PdTeSe (P-3m1, No. 164) | r²SCAN+rVV10 | E_form -0.32 eV/atom
LaHg2Zn2 (I4/mmm) | GGA-PBEsol | E_form -0.37 eV/atom
ZrBeC (P-6m2, No. 187) | r²SCAN | E_form -0.67 eV/atom
AuSb8 (P-3m1, No. 164) | GGA-PBEsol | E_form -0.02 eV/atom
Cs2HfO3 (Cmcm, No. 63) | r²SCAN+rVV10 | E_form -2.76 eV/atom
Cs2Au2Cd (Immm, No. 71) | r²SCAN | E_form -0.24 eV/atom
MgPb2As2 (P-3m1, No. 164) | r²SCAN+rVV10 | E_form -0.28 eV/atom
C2Se2Cl4 (C2/m, No. 12) | r²SCAN+D4 | E_form 0.13 eV/atom
Sr3TlN (P63/mmc) | r²SCAN+rVV10 | E_form -0.63 eV/atom
PdHg2 (Fm-3m, No. 225) | GGA-PBEsol | E_form -0.06 eV/atom
ZrGa3SiTe (P4/nmm, No. 129) | r²SCAN | E_form -0.33 eV/atom
zinc tetracyanoplatinate (Immm, No. 71), ISPIN = 1 | r²SCAN | E_form 0.13 eV/atom